Computed values

crystal; space group; system; method; remark; result
bare a-HfO2 surface; -; "Cl atom (in Cl3Hf; bonded to Hf, and to Hf of the surface) of reacted HfCl4 (split into Cl3Hf (on Hf and O) and Cl (on Hf)), coverage 0.84 per nm²"; r2SCAN+rVV10; "one small patch, and a learned potential made the glass; other products may be lower"; "chlorine–hafnium bond length 2.52 Å; chlorine–hafnium bond distance to the surface 2.53 Å; z − z(top heavy atom of the adsorbate-free surface) 0.7 Å"
wurtzite AlN; P6_3mc, #186; yttrium-zirconium pair (YAl–ZrAl), in its lowest form at each charge; r²SCAN; not checked against measurements; "lowest eigenvalue of the elastic dipole tensor in charge state 0 (positive for lattice expansion) 18.4 eV; intermediate eigenvalue of the elastic dipole tensor in charge state 0 (positive for lattice expansion) 34.0 eV; maximum eigenvalue of the elastic dipole tensor P_ij for q = 0 (positive = expansive) 36.4 eV"
amorphous multicomponent oxide with In, Ga and Zn cations in a mole ratio of 4:1:1; -; "In atom (neighbours O at 2.09, 2.13, 2.15, 2.20 and 2.26 Å; nearest metal Zn at 3.15 Å; 2.28 Å from the defect) at an O vacancy with one H 2.9 Å away (charge 0; as H on metal; the missing O was bonded to 3 In and 1 Zn; the metals nearest to the vacant site are In at 2.1 Å, In at 2.2 Å, Zn at 2.3 Å, In at 2.3 Å and In at 3.6 Å)"; LAK on r2SCAN geometries; "a learned potential made the glass; it may ionize in a larger cell; this form is never the stable one in HSE06"; "s-orbital spin population in the atom's PAW sphere 0.006 electrons; p spin population ρ_p inside the atom's PAW sphere 0.000 electrons; d contribution to the atomic spin moment inside the PAW sphere 0.002 electrons"
reaction ZrCp2Cl2* → Zr(cyclo[CCHCHCHCH])CpCl2* + H* on Al-terminated D023-ZrAl3(110); -; -; rev-vdW-DF2; this method puts whole depositions too far uphill; Δ_rE for separately adsorbed species -0.28 eV
α-cristobalite SiO2(101) with 4.9 single silanols per nm²; -; band of the O-H stretch of OH bonded to Si (one mode per cell) at the reacting site after the step Ge-O-H* + HfCl4 → Ge-O-HfCl3* + HCl (earlier: GeCl4 binds at O-H and loses Cl as HCl, then H2O replaces the grafted group's Cl with OH, releasing HCl (three times)), 1.6 nm² cell; GGA-PBEsol; the product may have lower forms; mean bond length ⟨r⟩ of the stretching bonds 0.976 Å
hydroxyl-covered (0001) face of alpha-Al2O3 with 15.3 bridged OH groups/nm²; -; band of the O-H stretch of hydrogen-bonded OH bonded to two Al (2 modes per cell) at the reacting site before the step O-H* + RuCp2 → O-Ru(C5H5)* + CpH, 1.4 nm² cell; GGA-PBEsol; -; mean bond length ⟨r⟩ of the stretching bonds 0.989 Å
a-GaZnO (Ga:Zn = 2:1); -; O atom (of those within 4 Å) whose 1s level changes most at an O vacancy (charge +2); LAK on r2SCAN geometries; "such values missed their lab check; a learned potential made the glass; some sites include a lasting rearrangement of the glass"; "mean absolute nuclear quadrupole coupling constant C_Q of oxygen-17 across 34 sites 4.68 MHz; lower end of the range of ¹⁷O C_Q magnitudes across 34 sites 2.20 MHz; maximum magnitude of the ¹⁷O quadrupolar coupling constant C_Q over 34 sites 6.97 MHz; 1σ dispersion in the magnitude of C_Q (e²qQ/h) for ¹⁷O over 34 sites 1.19 MHz; mean magnitude of the ¹⁷O quadrupolar coupling constant C_Q over the 14 sites coordinated by 2 Ga and 1 Zn 4.94 MHz; mean magnitude of the ¹⁷O quadrupolar coupling constant C_Q over the 3 sites coordinated by 2 Ga and 2 Zn 2.54 MHz"
tetragonal polymorph of HfO2 (P42/nmc) with 12.5% of its cation sites taken by La and 6.25% by Mo; -; stress-free, one quasi-random Hf26La4Mo2O64 cell; HSE; "not checked against measurements; the tetragonal cell is distorted, and is tetragonal only on average"; calculated band gap (counting any defect levels) 3.90 eV